Computed values

PBEsol gives Cu at the Mo position in A15 Mo₃Sn (Pm3̄n) (1 in 24) a near-Fermi-level density of states (DOS, window half-width ≈ 0.4 eV) of 0.601 states/eV per atom.

PBEsol predicts that a neutral Ge vacancy (12-fold site) in Sc10Ge4N3 (I4/mmm) (34-atom cell) has a near-Fermi-level density of states (DOS, window half-width ≈ 0.4 eV) of 0.690 states/eV per atom.